{"compound": "rhombohedral Cs₂SrMn₂F₈", "space_group": "R3̄m", "method": "PBE+U", "enthalpy of formation [eV/atom]": -3.15}
{"compound": "orthorhombic Ga₄Al₂P₅As", "space_group": "Pmm2", "method": "PBEsol", "electron effective mass [m_e]": 0.36}
{"compound": "BiSbTe3", "space_group": "R3m", "system": "-0.75% uniaxial strain along [1-100]", "method": "PBE+D3(BJ)", "mean strain normal to the load axis [%]": 0.253}
{"compound": "scheelite-type PbWO4", "space_group": "I41/a", "method": "PBE", "remark": "doubtful: it includes the strain energy of another functional's geometry", "enthalpy of formation [eV/atom]": -1.91, "observed": "formation enthalpy -1.938 eV/atom (298 K)"}
{"compound": "InAlN2", "space_group": "R3m", "system": "+0.8% uniaxial strain along [0001]", "method": "revTPSS", "volume [Å^3/atom]": 13.1}
{"compound": "trigonal ZrPtSe₄", "space_group": "P3̄m1", "system": "-2% axial strain in the [112̄0] direction", "method": "PBE+D3(BJ)", "cell length a [Å]": 3.726, "lattice parameter c [Å]": 11.14, "density [g/cc]": 7.566, "average nearest-neighbor distance ⟨dNN⟩ [Å]": 2.593, "minimum first-shell distance around Pt [Å]": 2.506, "largest Pt–ligand distance in the first coordination shell [Å]": 2.517}
{"compound": "rhombohedral CoFe", "space_group": "R3̄m", "method": "r²SCAN", "remark": "doubtful: it includes the strain energy of another functional's geometry", "enthalpy of formation [eV/atom]": 0.03}
{"compound": "hexagonal YNiP", "space_group": "P6₃/mmc", "method": "PBE", "highest spin magnetic moment among all atomic sites [Bohr magnetons]": 0.000}